Simulation summary

When a neutral Pb_Zr center (17-fold site) in Zr5Pb3O in P6_3/mcm, #193 (36 atoms/cell) is calculated with r²SCAN, the density of states N(E) averaged over approximately EF ± 0.4 eV is 0.483 states/eV per atom.
When Sc5AsSe5 in C2/m, #12 is calculated with DFT-LDA, the density of states N(E) averaged over approximately EF ± 0.4 eV is 0.351 states/eV per atom.
We ran GGA-PBEsol on Bi substituting for Sn in Au2AgIn2Sn in P-4m2 (1 in 4) and found that its density of states N(E) averaged over approximately EF ± 0.4 eV is 0.345 states/eV per atom.
We ran GGA-PBEsol on a Si_Al center (site 2 of 3) in MnAl6 in Cmcm, #63 (Si doping level: 4.17%) and found that its density of states N(E) averaged over approximately EF ± 0.4 eV is 0.334 states/eV per atom.
We ran SOGGA on a Bi_Ge center in Sc2Ge in P4/nmm, #129 (site fraction 1/8) and found that its density of states N(E) averaged over approximately EF ± 0.4 eV is 0.894 states/eV per atom.
When a neutral Al_Ta center in TaCu2Al in P4mm, #99 (32 atoms/cell) is calculated with DFT-LDA, the density of states N(E) averaged over approximately EF ± 0.4 eV is 0.405 states/eV per atom.
We ran r²SCAN on a Cd_Ca center in CaMnRuGe2 in I-4m2, #119 (site fraction 1/5) and found that its density of states N(E) averaged over approximately EF ± 0.4 eV is 0.443 states/eV per atom, its DOS spin polarization near EF is -13.60 %, its total magnetization of the cell is 15.3 μB and its maximum spin magnetic moment on a single atom is 3.483 μB.
When HfZrTiNi4As4 in Pm, #6 is calculated with BEEF-vdW (remark: doubtful: the average over energy may be far from the value at the Fermi level itself, and can even change the other way), the density of states N(E) averaged over approximately EF ± 0.4 eV is 0.418 states/eV per atom.